First-principles data

1. amorphous InGaZnO4 quenched at 270 K/ps, H atom (neighbours Ga at 1.62 Å (which has 3 O), In at 1.92 Å (4 O); nearest O at 2.53 and 2.53 Å) at an O vacancy holding one H (charge -1; as H on metal; the missing O was bonded to 1 In, 1 Ga and 2 Zn; nearest metals Zn at 1.7 Å, Zn at 1.8 Å, Ga at 1.8 Å, In at 2.6 Å and Zn at 3.3 Å): LAK on r2SCAN geometries (remark: such values missed their lab check, which had only other elements; a learned potential made the glass; it may ionize in a larger cell; metals trap two of the electrons, and in HSE06 such forms are almost never as stable as charge +1) quadrupole coupling C_Q of ²H 0.095 MHz, field-gradient asymmetry η 0.10